First-principles data

Formula & Space group & Method & ΔE$_f$ [eV atom⁻¹] \\
\hline
Os$_2$TaAl & Fm$\bar{3}$m & r²SCAN+rVV10 & -0.64 \\
Sr$_4$HfN$_4$ & P$\bar{1}$ & r²SCAN & -1.16 \\
Nd7Ru8O24 & Pm & r²SCAN & -2.23 \\
InGeSe$_3$ & R$\bar{3}$ & r²SCAN+rVV10 & -0.52 \\